Computed values

Compound; Symmetry; System; Functional; Remark; Result
HgCd₃Zn₃Se₇; #160; -; PET-OMAD-S (machine-learned potential); -; volume 25.7 Å³ per atom
PtNiGeSi; #6; -0.75% [010] uniaxial strain; PBE; -; "lattice constant a 4.996 Å; lattice constant b 3.376 Å; lattice constant c 6.749 Å; density 10.34 g/cm³; mean distance to the nearest neighbour 2.422 Å; shortest distance from Pt to its first shell of neighbours 2.460 Å"
Ge₂BiSb₃Te₈; -; sheet, ε_biax = +1.5% in plane; PBE0@PBE; -; theoretical band gap 1.12 eV
TaCo3; R-3m; -1.2% biaxial strain in the (0001) plane; PBEsol; -; strain normal to the (0001) plane 0.756 %
RuWCN; Pmn21; -; revPBE; -; density of states within about 0.2 eV of the Fermi level 0.401 states/eV per atom
LuAl₃O₆; #146; +1.6% uniaxial deformation along [11̄00], cell otherwise fixed; HSEsol; -; theoretical smallest direct gap 6.425 eV
YScTaNbO₈; #3; -3.6% [001] uniaxial strain; r²SCAN; -; mean electron mass 2.25 electron masses
Zn₂SSe; #160; under 3 GPa pressure; PBE+D3(BJ); -; theoretical band gap 1.50 eV
Cu2SeBr2; Pmmm; -; rev-vdW-DF2; -; density of states within about 0.2 eV of the Fermi level 0.874 states/eV per atom
CdGeBi2; P-4m2; -; PBEsol; doubtful; mean Fermi velocity 5.974 10⁵ m/s
Cu₇Zn; #10; +0.8% (001) biaxial strain; PW91; doubtful: it includes the strain energy of another functional's geometry; energy relative to the unstrained cell 1.724 meV/atom
Zn₅SSe₄; #160; +1% (0001) biaxial strain, out-of-plane dimension fixed; PBE+D3(BJ); -; mean electron mass 0.11 electron masses
pyrite-type CdSe₂; #205; -1% (001) biaxial strain; PBEsol; -; volume 23.9 Å³ per atom
ScInO₃; #148; -1% (0001) biaxial strain; MACE-MPA-0 (machine-learned potential); -; "energy relative to the unstrained cell 2.541 meV/atom; mean in-plane stress, positive in tension -3.042 GPa"
ErSc; P-6m2; -; PET-OMat-S (machine-learned potential); -; "elastic constant C44 26.99 GPa; Poisson's ratio (Hill average) 0.237; longitudinal speed of sound in a polycrystal 3.529 km/s; transverse speed of sound in a polycrystal 2.070 km/s; elastic Debye temperature 225.8 K"
Zn₂FeSi; #225; under 12 GPa pressure; PBE; -; net moment 0.37 μB per atom
Co₃Ni; #10; -; PBEsol; -; volume 10.3 Å³ per atom
lead zirconate titanate 50/50; #99; -; SevenNet-0 (machine-learned potential); -; volume 14.4 Å³ per atom
ScTeCl; -; sheet, in-plane uniaxial ε = +3.6%, ⊥ shortest lattice translation; LDA; -; "energy relative to the unstrained cell 0.851 meV/atom; uniaxial stress, positive in tension 0.197 N/m"
KCu₂NbSe₄; #40; -1.6% (001) biaxial strain; PBE; -; theoretical smallest direct gap 1.461 eV
Sc₂In₂Al₃N₇; #8; -2.25% (001) biaxial strain; PBEsol; -; "energy relative to the unstrained cell 15.80 meV/atom; mean in-plane stress, positive in tension -10.96 GPa"
10H-zinc(II) sulfide; -; -3% [11̄00] uniaxial strain; Stillinger-Weber (force field); -; "energy relative to the unstrained cell 4.040 meV/atom; uniaxial stress, positive in tension -2.336 GPa"
M'-type yttrium orthotantalate; -; under 5 GPa pressure; PBE; -; mean electron mass 1.72 electron masses
Ta₃Ti₃C₄; #156; -; MACE-MPA-0 (machine-learned potential); without LO-TO splitting; top optical phonon 636 cm⁻¹